Sr8CuIn2 (C2/m) | DFT (r2SCAN) | enthalpy of formation: -0.20 eV per atom